Formula & Space group & Case & Theory & Result \\
\hline
Y₃AlC₃ & Pmma & (001) surface, Al termination above Al and, on the other side, 2 Y termination above C & r²SCAN+rVV10 & mean surface energy γ 1.73 J/m²; mean surface stress (f_xx + f_yy)/2 (tension positive) 0.8 N/m \\
Ti₃Ge & I4̄ & (101) surface, Ti termination above Ti and Ti and, on the other side, Ge termination above Ti & r2SCAN meta-GGA & mean surface energy γ 1.89 J/m²; mean surface stress (f_xx + f_yy)/2 (tension positive) 1.1 N/m \\
Ga(NH₃)F₃ & Aem2 & (102) surface, a half-occupied layer of F termination above NH₂ and, on the other side, a half-occupied layer of F termination above F & r²SCAN+rVV10 & mean surface energy γ 0.63 J/m²; mean surface stress (f_xx + f_yy)/2 (tension positive) 0.4 N/m \\
Ba₂Al₇Si & P4̄m2 & (100) surface, BaAl₃Si termination above BaAl₄ and, on the other side, BaAl₄ termination above BaAl₃Si & r2SCAN meta-GGA & mean surface energy γ 0.77 J/m²; mean surface stress (f_xx + f_yy)/2 (tension positive) 0.9 N/m \\
Hg2GeSiAs4 & I-4 & (001) surface, ending in half a plane of HgGe over 2 As & r²SCAN+rVV10 & mean surface energy γ 0.78 J/m²; mean surface stress (f_xx + f_yy)/2 (tension positive) 0.8 N/m \\
SrLa₃Te₄ & Cmmm & (110) surface, SrLa termination above 2 Te and, on the other side, 2 Te termination above 2 La & r²SCAN+rVV10 & mean surface energy γ 1.06 J/m²; mean surface stress (f_xx + f_yy)/2 (tension positive) 0.1 N/m \\
YbAl₂Ge₂ & P3̄m1 & (101̄0) surface, Yb termination above AlGe and, on the other side, AlGe termination above AlGe & r2SCAN meta-GGA & mean surface energy γ 1.14 J/m²; mean surface stress (f_xx + f_yy)/2 (tension positive) 0.7 N/m \\
FeTi₄S₈ & C2/m & (201̄) surface, 4 S termination above 4 Ti and, on the other side, Fe termination above 4 S & r2SCAN meta-GGA & mean surface energy γ 0.41 J/m²; mean surface stress (f_xx + f_yy)/2 (tension positive) -0.4 N/m \\
CaBe₁₃ & Fm3̄c & (100) surface, Ca termination above 2 Be and, on the other side, 2 Be termination above 2 Be and 5 Be & r2SCAN meta-GGA & mean surface energy γ 2.04 J/m²; mean surface stress (f_xx + f_yy)/2 (tension positive) 0.9 N/m \\
Ba2Mn2OSe2F2 & I4/mmm & (001) surface, ending in half a plane of Se over Ba and, on the other side, ending in half a plane of Se over Mn2O & r2SCAN meta-GGA & mean surface energy γ 0.83 J/m²; position of filled surface states above the valence band edge 0.53 eV; mean surface stress (f_xx + f_yy)/2 (tension positive) 0.0 N/m \\
HfTiCu₂Si₄ & P4mm & (001) surface, 2 Cu termination above Si and Hf and, on the other side, Si termination above Ti & r2SCAN meta-GGA & mean surface energy γ 2.03 J/m²; mean surface stress (f_xx + f_yy)/2 (tension positive) 2.1 N/m \\
Co4Ga & I4/m & (110) surface, ending in Co over Co, Co and Co and, on the other side, ending in Ga over Co & r2SCAN meta-GGA & mean surface energy γ 2.16 J/m²; mean surface stress (f_xx + f_yy)/2 (tension positive) 2.2 N/m \\
ZrNb2C2 & Immm & (001) surface, ending in C over Nb and, on the other side, ending in Zr over C & r2SCAN meta-GGA & mean surface energy γ 2.74 J/m²; mean surface stress (f_xx + f_yy)/2 (tension positive) 0.1 N/m \\
InGeTe₂ & R3̄m & (101̄1) surface, In termination above Te and, on the other side, Te termination above Ge & r²SCAN+rVV10 & mean surface energy γ 0.43 J/m²; mean surface stress (f_xx + f_yy)/2 (tension positive) 0.5 N/m \\
Cu2HgGeTe2Se2 & C2 & (110) surface, ending in Hg over Te and, on the other side, ending in Se over Cu & r²SCAN+rVV10 & mean surface energy γ 0.57 J/m²; mean surface stress (f_xx + f_yy)/2 (tension positive) 0.7 N/m \\
La₃AgSiS₇ & P6₃ & (101̄1) surface, S termination above a half-occupied layer of S, Ag, La (out of LaS) and La₂S₂ and, on the other side, S (out of LaS) termination above a half-occupied layer of S, La and SiS & r2SCAN meta-GGA & mean surface energy γ 0.69 J/m²; position of filled surface states above the valence band edge 0.92 eV; mean surface stress (f_xx + f_yy)/2 (tension positive) 0.2 N/m \\
La5NiPb3 & P63/mcm & (0001) surface, ending in La (out of La2Ni) over La3Pb3 and, on the other side, ending in LaNi (out of La2Ni) over La3Pb3 & r2SCAN meta-GGA & mean surface energy γ 0.80 J/m²; mean surface stress (f_xx + f_yy)/2 (tension positive) 0.2 N/m \\
Li₂Ca₃N₆ & Pmma & (131) surface, a half-occupied layer of Li termination above 2 Ca & r2SCAN meta-GGA & mean surface energy γ 0.92 J/m²; mean surface stress (f_xx + f_yy)/2 (tension positive) 0.3 N/m \\
CaCuAuSi2 & I-4m2 & (101) surface, ending in half a plane of Ca over Cu and, on the other side, ending in half a plane of Ca over Au & r2SCAN meta-GGA & mean surface energy γ 1.13 J/m²; mean surface stress (f_xx + f_yy)/2 (tension positive) 0.4 N/m \\
hexagonal diplatinum silicide & - & (112̄1) surface, 2 Si termination above 2 Pt and, on the other side, Si termination above Pt & r2SCAN meta-GGA & mean surface energy γ 1.44 J/m²; mean surface stress (f_xx + f_yy)/2 (tension positive) 3.5 N/m \\
ScZrTi₂As₂ & I4mm & (101) surface, Sc termination above Ti and, on the other side, As termination above Ti, As and Zr & r2SCAN meta-GGA & mean surface energy γ 1.85 J/m²; mean surface stress (f_xx + f_yy)/2 (tension positive) 2.1 N/m \\
GdFe₄Al₈ & I4/mmm & (110) surface, GdFe₂ termination above 2 Al and, on the other side, 2 Al termination above 2 Al and 2 Fe & r2SCAN meta-GGA & mean surface energy γ 1.99 J/m²; mean surface stress (f_xx + f_yy)/2 (tension positive) 0.7 N/m \\
MnFeAl₂ & I4/mmm & (001) surface, MnFe termination above 2 Al and, on the other side, 2 Al termination above MnFe & r2SCAN meta-GGA & mean surface energy γ 2.20 J/m²; mean surface stress (f_xx + f_yy)/2 (tension positive) 0.2 N/m \\
MgZn₂O₃ & Cc & (010) surface, Zn₂O₂ termination above MgZnO₂ and, on the other side, MgZnO₂ termination above MgZnO₂ & r2SCAN meta-GGA & mean surface energy γ 1.25 J/m²; position of filled surface states above the valence band edge 0.21 eV; mean surface stress (f_xx + f_yy)/2 (tension positive) -0.9 N/m \\
kagome iron monostannide & - & (101̄1) surface, Sn termination above FeSn and, on the other side, 2 Fe termination above Sn & r2SCAN meta-GGA & mean surface energy γ 1.25 J/m²; mean surface stress (f_xx + f_yy)/2 (tension positive) 1.1 N/m \\
RuRhGa₂ & Fm3̄m & (111) surface, Rh termination above Ga and, on the other side, Ga termination above Ru & r2SCAN meta-GGA & mean surface energy γ 2.28 J/m²; mean surface stress (f_xx + f_yy)/2 (tension positive) 2.2 N/m \\
In₃GaO₆ & Ia3̄ & (332) surface, O (out of In₂O₂) termination above a half-occupied layer of In₂O₂, In₄O₆ (out of In₄O₈) and O and, on the other side, 2 O (out of In₄O₈) termination above O, a half-occupied layer of In₂O₂, 2 Ga, In₂O (out of In₂O₂) and O & r2SCAN meta-GGA & mean surface energy γ 1.10 J/m²; position of filled surface states above the valence band edge 0.51 eV; mean surface stress (f_xx + f_yy)/2 (tension positive) 1.7 N/m \\
MnIr₂ & Cm & (001) surface, Ir termination above Mn and, on the other side, Ir termination above Ir and Mn & r2SCAN meta-GGA & mean surface energy γ 2.49 J/m²; mean surface stress (f_xx + f_yy)/2 (tension positive) 2.9 N/m \\
Ta₃W & Cmmm & (111) surface, Ta termination above Ta and Ta and, on the other side, W termination above Ta & r2SCAN meta-GGA & mean surface energy γ 3.03 J/m²; mean surface stress (f_xx + f_yy)/2 (tension positive) 3.2 N/m \\
ZrRuSi & P6̄2m & (0001) surface, Zr₃Si termination above Ru₃Si₂ and, on the other side, Ru₃Si₂ termination above Zr₃Si & r2SCAN meta-GGA & mean surface energy γ 2.66 J/m²; mean surface stress (f_xx + f_yy)/2 (tension positive) 1.7 N/m \\
Cd2SnGeP4 & I-4 & (101) surface, ending in half a plane of Cd over P and, on the other side, ending in half a plane of Cd over P and Ge & r2SCAN meta-GGA & mean surface energy γ 0.92 J/m²; mean surface stress (f_xx + f_yy)/2 (tension positive) 0.4 N/m \\
EuRu₂Ge₂ & I4/mmm & (101) surface, Eu termination above Ru and, on the other side, Ru termination above Ge & r2SCAN meta-GGA & mean surface energy γ 1.88 J/m²; mean surface stress (f_xx + f_yy)/2 (tension positive) 0.9 N/m \\